Mn₄FePtNi₄ (P4/m, No. 83), (110)-oriented surface, 4.7 Å film by DFT (PBEsol) -> total magnetic moment per atom 2.22 μ_B/atom
InMnF₃ (Ama2, No. 40), (100)-oriented surface, 8.1 Å film by DFT (PBEsol) (remark: not the ground state) -> total magnetic moment per atom 1.00 μ_B/atom
CdCoOS (P4/nmm, No. 129), (101)-oriented surface, 10.2 Å film by DFT-LDA -> total magnetic moment per atom 0.74 μ_B/atom
CrMnRuAs (F4̄3m, No. 216), (110)-oriented surface, 8.3 Å film by DFT (PBEsol) (remark: doubtful) -> total magnetic moment per atom 1.01 μ_B/atom
B19 TiAu martensite by HSE06 hybrid DFT -> total magnetic moment per atom 0.65 μ_B/atom
PtNi2, (010) film, about 11 Å thick, with Co for the outermost Ni by DFT (PBEsol) -> total magnetic moment per atom 0.82 μ_B/atom
Fe₃Co₂Ni₇ (C2, No. 5), (001)-oriented surface, 12.1 Å film by DFT (PBEsol) -> total magnetic moment per atom 1.32 μ_B/atom
Pb₂HfRuO₆ (I4/m, No. 87), (100)-oriented surface, 11.3 Å film by TM -> total magnetic moment per atom 0.20 μ_B/atom
Fe₃Ga₂, (101̄1)-cut slab, about 8 Å thick, with Ru for the outermost Fe by r2SCAN meta-GGA -> total magnetic moment per atom 1.29 μ_B/atom
Pt₂Ni (I4₁/amd, No. 141), (001)-oriented surface, 11.4 Å film by r2SCAN meta-GGA -> total magnetic moment per atom 0.57 μ_B/atom
γ′-TaCo₃, (311)-oriented surface, 5.4 Å film by DFT (PBEsol) -> total magnetic moment per atom 0.65 μ_B/atom
MoWP2O8F2 (P-1) by r2SCAN meta-GGA -> total magnetic moment per atom 0.07 μ_B/atom
MnCo₄ (I4/m, No. 87), (110)-oriented surface, 7.7 Å film by r2SCAN+rVV10 -> total magnetic moment per atom 2.24 μ_B/atom
VGeO₄ (I4₁md, No. 109), (110)-oriented surface, 8.9 Å film by mBEEF -> total magnetic moment per atom 0.17 μ_B/atom
NdTeCl (P4/nmm) by DFT (PBEsol) -> total magnetic moment per atom 1.01 μ_B/atom
Fe₅Ir (P4/mmm, No. 123), (101)-oriented surface, 10.7 Å film by HSE06 hybrid DFT -> total magnetic moment per atom 2.68 μ_B/atom
Rb₂Co₂NiS₄ (Fmmm, No. 69), (110)-oriented surface, 7.3 Å film by r2SCAN meta-GGA -> total magnetic moment per atom 0.37 μ_B/atom
Fe₂Ir₃Zn (P4/mmm, No. 123), (110)-oriented surface, 7.6 Å film by MVS -> total magnetic moment per atom 1.43 μ_B/atom
CoPtNi₃Cu₂Al₇ (Amm2, No. 38) by DFT-LDA (remark: doubtful: the smearing may have much effect on the result) -> total magnetic moment per atom 0.00 μ_B/atom
Ta₂VFe (P4/mmm, No. 123) by r2SCAN meta-GGA -> total magnetic moment per atom 0.07 μ_B/atom
ScTi₅Co₆ (Immm, No. 71), (001)-oriented surface, 18.9 Å film by r2SCAN+rVV10 (remark: doubtful) -> total magnetic moment per atom 0.28 μ_B/atom
Fe₂Al (P3̄m1, No. 164) by PBEsol+SOC -> total magnetic moment per atom 1.38 μ_B/atom
cobalt monosilicide (R3̄m, No. 166) by r2SCAN meta-GGA -> total magnetic moment per atom 0.45 μ_B/atom
V₂SnO₆ (P3̄1m, No. 162) by HSE06 hybrid DFT -> total magnetic moment per atom 0.22 μ_B/atom
VPtSe₃Te (Pm, No. 6) by r2SCAN+D3(BJ) -> total magnetic moment per atom 0.17 μ_B/atom
EuIn4, (110) film, about 9 Å thick, with Sn for the outermost In by r2SCAN meta-GGA -> total magnetic moment per atom 1.40 μ_B/atom
Ni2MnIn (Fm-3m), (110) surface, 6.3 Å film by DFT (PBEsol) -> total magnetic moment per atom 1.08 μ_B/atom
Fe₄PdNi₇ (P1̄, No. 2) by DFT (PBEsol) -> total magnetic moment per atom 1.29 μ_B/atom
VCdI₄ (C2/m, No. 12), nanosheet, 2 layers by HSE06+D3 -> total magnetic moment per atom 0.50 μ_B/atom
VNbO₄ (P2/c, No. 13), (001)-oriented surface, 10.0 Å film by DFT (PBEsol) -> total magnetic moment per atom 0.33 μ_B/atom
LaCrS₃ (Pnma, No. 62) by r2SCAN meta-GGA -> total magnetic moment per atom 0.60 μ_B/atom
zircon-type holmium orthovanadate, (100)-oriented surface, 7.1 Å film by PBEsol+U+SOC -> total magnetic moment per atom 0.65 μ_B/atom